Computed values

[HSE06] La4Au6CuAgAl8 in I-42m: theoretical E_gap = 0.00 eV
[HISS+SOC] InAlS3 in C2/m, sheet, 2 layers: theoretical E_gap = 3.08 eV
[r2SCAN] In3Ga2Te3Se2 in I4/mmm: theoretical E_gap = 0.00 eV
[HSE06] Co7Ge3(110) surface in C2/m, 14.3 Å film: theoretical E_gap = 0.00 eV
[HSE06] FrLuSe2, (11-20) film, about 8 Å thick (on the ordered crystal's own axes): theoretical E_gap = 2.81 eV
[HSE06] Zn4CdS3Se2(100) surface in I-4m2, 3.9 Å film: theoretical E_gap = 3.04 eV
[HSE06] CaLaAgTe3 in P21/m, (110) surface, 7.7 Å film: theoretical E_gap = 1.72 eV
[BEEF-vdW] Co8V5 in R-3m: theoretical E_gap = 0.00 eV